O(ads) on Mo(110) predosed with Si to 16.9 atoms per nm², 1.12 nm² cell; r2SCAN+rVV10//rev-vdW-DF2 (remark: the same calculation in rev-vdW-DF2 missed its lab check on clean surfaces; the surface itself rearranges; the layer rearranges into a higher form than its reference, and a lower one may exist); formation energy referenced to gas-phase H₂O and H₂ -0.98 eV; adsorption energy difference from the bare surface (positive if weaker) 0.94 eV
Ru(acac)2/Ru(0001), acac: acetylacetonate; optB88-vdW//rev-vdW-DF2 (remark: the same calculation in rev-vdW-DF2 missed its lab check); formation energy relative to Ru(s), CH₄(g), H₂O(g) and H₂(g) 8.21 eV
F interstitial in amorphous InGaZnO₄ (cooling rate 3 K/ps), at a site where it rests at charge -1 as a fluoride ion, with F bonded to Zn at 1.97 Å, Zn at 2.06 Å, Fermi level at the conduction band minimum, against ½F2; HISS (remark: a learned potential made the glass; not checked against measurements; one site in one model); formation energy at charge -1 -3.70 eV